First-principles data

Crystal & Space group & Method & Real part of the refractive index & n$_{max}$ − n$_{min}$ \\
\hline
M-type lutetium orthotantalate & - & r2SCAN, of the electrons alone, at long wavelengths & 2.099 & 0.120 \\
KScOF2 & P4/mmm & r2SCAN, of the electrons alone, at long wavelengths & 1.693 & 0.313 \\
KMgScTe$_{3}$ & No. 63 & r2SCAN, of the electrons alone, at long wavelengths & 2.529 & 0.500 \\
half-Heusler VRuSb & F-43m & r2SCAN, of the electrons alone, at long wavelengths & 5.169 & 0.000 \\
Li$_{10}$Sc$_{3}$TeBr$_{17}$ & No. 1 & r2SCAN, of the electrons alone, at long wavelengths & 1.892 & 0.081 \\
NaLiZnO2 & P3m1 & r2SCAN, of the electrons alone, at long wavelengths & 1.825 & 0.025 \\
CuTaCl6 & R-3 & r2SCAN, of the electrons alone, at long wavelengths & 2.531 & 0.118 \\
K2UO4 & I4/mmm & r2SCAN, of the electrons alone, at long wavelengths & 1.887 & 0.246 \\